DFT results

[r2SCAN] diniobium carbide (P-3m1), dilute Ru solute: heat of solution of Ru on Nb's site = 1.00 eV, heat of solution of Ru on Nb's site at saturation = 1.37 eV, change of volume by one atom of Ru on Nb's site = -4.3 Å³